Calculated properties

When Rb3Na2I5 (space group Immm) is calculated with SevenNet-l3i5+D3(BJ) (machine-learned potential), the B0 is 15 GPa.